Calculated properties

formula, space group, method, heat of formation [eV per atom]
YMn6Ga2Sn4, P6/mmm, r2SCAN, -0.24
K2Cu3FeF12, P-1, r2SCAN+U, -2.30
orthorhombic SnLa3O, "Cmmm, No. 65", r2SCAN+rVV10, -1.67
monoclinic AuRb2Cs4O, "Cm, No. 8", r2SCAN, -0.48
tetragonal CuRh4Ni, "P4/mmm, No. 123", r2SCAN, 0.06
tetragonal RhMgCa2Sr, "P4/mmm, No. 123", r2SCAN, -0.19
Ca2MgZn3Al4, P-4m2, r2SCAN, -0.25
tetragonal PtLi4, "I4/m, No. 87", r2SCAN, -0.35
monoclinic Cu2Tl3O4, "C2/c, No. 15", r2SCAN, -0.70
orthorhombic AgBaF4, "Cmcm, No. 63", r2SCAN, -2.70
monoclinic Ti3Cs3Te11, "P2_1/c, No. 14", r2SCAN+rVV10, -0.87
tetragonal CoMgLa2Ca, "P4/mmm, No. 123", r2SCAN, 0.01
NbCrSi4, C2/m, r2SCAN, -0.29
monoclinic NbLiKBr6, "C2/c, No. 15", r2SCAN+rVV10, -1.38
monoclinic CuPS3, "C2/m, No. 12", r2SCAN+rVV10, -0.25
tetragonal Co3Y2P4, "P-4m2, No. 115", r2SCAN, -1.05
monoclinic NdTlP2S7, "P2_1/c, No. 14", r2SCAN+rVV10, -0.90
TlSe-type GaInSe2, -, r2SCAN+rVV10, -0.63
LaY3Cr4O12, Pm, r2SCAN+U, -3.21
RbCuS, Pnma, r2SCAN+rVV10, -0.83
trigonal AlZn2La3, "P-3m1, No. 164", r2SCAN, -0.34
Ti3PdC, C2/m, r2SCAN, -0.64
rhombohedral SnIn2CaCl6, "R3, No. 146", r2SCAN+rVV10, -1.56
trigonal ZnCu2Rb3F9, "P-3m1, No. 164", r2SCAN, -2.49